According to DFT (PBEsol), Ti$_2$BaO$_5$ [C2/m] has a hole mass (harmonic mean over directions) of 3.011 m_e.

According to DFT (PBEsol), InBr$_2$I [P6$_3$/mmc] (remark: doubtful: it relaxed to a cell whose proportions differ from the given one's by over 8%) has a hole mass (harmonic mean over directions) of 1.142 m_e, an elastic constant C11 of 8.40 GPa, an elastic constant C12 of 7.92 GPa, an elastic constant C13 of 16.45 GPa, an elastic constant C33 of 36.04 GPa and an elastic constant C44 of -2.25 GPa.

According to TPSS, CaGe$_4$O$_9$ [C2] (under biaxial strain of +1% in the (010) plane) (remark: doubtful) has a hole mass (harmonic mean over directions) of 7.006 m_e.

At the rVV10 level, AgYSe$_2$ [R$\bar{3}$m] (in the ScAgSe$_2$ lattice) shows a hole mass (harmonic mean over directions) of 0.276 m_e.

According to HSE06+D3, WCl6 [R-3] (+4.5% shear strain between [1-100] and [11-20]) (remark: doubtful) has a hole mass (harmonic mean over directions) of 3.454 m_e.

According to DFT (PBEsol), BaCaZnS3 [Cmcm] has a hole mass (harmonic mean over directions) of 0.573 m_e.

At the M11-L level, Cs2ZnCdAs2 [P-4m2] shows a hole mass (harmonic mean over directions) of 0.625 m_e.

According to r2SCAN meta-GGA, NaAlSiSe4 [I-4] (on the lattice of NaAlSiS4) (remark: doubtful) has a hole mass (harmonic mean over directions) of 1.193 m_e.

According to DFT-LDA, double perovskite NbYBa$_2$O$_6$ (+1% [111] uniaxial strain, lateral dimensions fixed) (remark: doubtful) has a hole mass (harmonic mean over directions) of 1.385 m_e.

At the r2SCAN meta-GGA level, KNaBeGeCl6 [R3] (+1% biaxial strain in the (0001) plane) (remark: doubtful) shows a hole mass (harmonic mean over directions) of 4.699 m_e.

At the DFT-LDA level, Ti$_2$BiNaO$_6$ [R3] (under biaxial strain of -1.2% in the (0001) plane) (remark: doubtful) shows a hole mass (harmonic mean over directions) of 2.268 m_e.

According to DFT (PBEsol), KAuCl4 [C2/c] has a hole mass (harmonic mean over directions) of 2.296 m_e.

At the r2SCAN+D3(BJ) level, C$_2$H$_6$Br$_5$SeTa [Cmc2$_1$] (+1.6% biaxial strain parallel to (100), zero out-of-plane strain) shows a hole mass (harmonic mean over directions) of 2.979 m_e, an energy relative to the unstrained cell of 0.660 meV/atom and a mean in-plane stress, positive in tension of 0.306 GPa.

According to r2SCAN+D3(BJ), C$_{12}$H$_{16}$Cl$_4$N$_2$O$_6$Pt [P$\bar{1}$] (at p = 8 GPa) (remark: doubtful) has a hole mass (harmonic mean over directions) of 2.006 m_e.

According to TASK, GaSe2 [P1] (+1.6% uniaxial strain along [100]) (remark: doubtful) has a hole mass (harmonic mean over directions) of 1.071 m_e.

According to DFT-LDA, wolframite-type MgWO4 [P2/c] (+1% biaxial strain in the (001) plane) (remark: doubtful) has a hole mass (harmonic mean over directions) of 3.671 m_e.